Computed values

| formula | symmetry | system | functional | result |
|---|---|---|---|---|
| PbBi2HfO6 | R3 | - | DFT (r2SCAN) | volume 15.7 Å³ per atom |
| Rb2AuNiF6 (rubidium gold nickel fluoride) | Fm-3m, No. 225 | - | WC | net magnetic moment 0.10 μB per atom |
| Nb2Ru3Sn2 | R3m | - | PET-OMat-S (machine-learned potential) | formation energy -0.27 eV per atom |
| Pd6Se (palladium selenide) | R-3m, No. 166 | +1% uniaxial strain parallel to [1-100] | DFT (r2SCAN) | lattice constant a 4.456 Å; lattice constant c 18.99 Å; density 11.06 g/cm³; mean distance to the nearest neighbour 2.630 Å; shortest distance from Pd to its first shell of neighbours 2.556 Å; longest distance from Pd to its first shell of neighbours 3.226 Å |